DFT results

Within r2SCAN+rVV10 with HSE06 band edges, the K interstitial in wurtzite cadmium selenide (No. 186) (Δμ_i = 0 for all elements, relative to the elemental phases) (remark: a lower state may be missing; not checked against measurements) is found to have a formation energy with Fermi level in mid gap of -1.21 eV and a most stable charge with Fermi level in mid gap of 1 e.
Substitutional As on the P site in AlInP₂ (No. 115) (Δμ_i = 0 for all elements, relative to the elemental phases) was studied in r2SCAN with HSE06 band edges (remark: not checked against measurements), where its formation energy with Fermi level in mid gap equals 0.15 eV and its most stable charge with Fermi level in mid gap equals 0.00 e.
Within HSE06, Ge on Ga's site in luzonite Ga3AlAs4 (P-43m) (an ordered alloy, with the pure elements as reservoirs) (remark: not checked against measurements) is found to have a formation energy with Fermi level in mid gap of 1.13 eV, a most stable charge with Fermi level in mid gap of 1 e, a formation energy with Fermi level at valence band top (charge +1) of 0.29 eV and a formation energy with Fermi level at valence band top (charge 0) of 1.95 eV.
Substitutional Ba on the Al site in AlGaSb₂ (No. 115) (ordered structure, atoms exchanged with the bulk elements) was studied in r2SCAN+rVV10 with HSE06 band edges (remark: not converged with the cell's size; not checked against measurements), where its formation energy with Fermi level in mid gap equals 0.92 eV and its most stable charge with Fermi level in mid gap equals -1 e.
Substitutional Na on the Al site in Al₇BN₈ (No. 8) (ordered alloy, Wyckoff position 4b coordinated by 4 N atoms at 1.90 Å on average, using elemental reservoirs) was studied in r2SCAN with HSE06 band edges (remark: a lower state may be missing; not converged with the cell's size; not checked against measurements), where its formation energy with Fermi level in mid gap equals 5.07 eV and its most stable charge with Fermi level in mid gap equals -2 e.
Cr on Zn's site in MgZn7Se8 (F-43m) (an ordered alloy, on the 4b site with 4 Se neighbours at a mean 2.47 Å, with the pure elements as reservoirs) was studied in rev-vdW-DF2 with HSE06 band edges (remark: not checked against measurements), where its formation energy with Fermi level in mid gap equals 1.68 eV and its most stable charge with Fermi level in mid gap equals 0.00 e.